First-principles data

At the r²SCAN level, Ge<sub>5</sub>As<sub>4</sub> (#12) shows a density of 4.04 g/cm³ and a cohesive energy of 3.46 eV/atom.

According to HSE, RbNa2Zn3As3 (P63/mcm) has a calculated band gap of 1.04 eV.